Simulation summary

With DFT (r2SCAN), we obtain for the (11-23) GaNbNi$_{2}$ surface (P6$_{3}$/mmc, No. 194) an E$_{surf}$ of 2.5 J m⁻².

Calculations on the (023) GaZr$_{4}$N$_{2}$ surface (Cmcm, No. 63) with DFT (r2SCAN) yield an E$_{surf}$ of 1.9 J m⁻².

Calculations on the (310) Ta$_{3}$HfN$_{4}$ surface (Pm-3m, No. 221) with DFT (r2SCAN) (remark: perhaps lowered by a distortion) yield an E$_{surf}$ of 1.6 J m⁻².

Calculations on the (011) GaZn$_{3}$CuS$_{5}$ surface (P1, No. 1) with DFT (r2SCAN) yield an E$_{surf}$ of 0.5 J m⁻².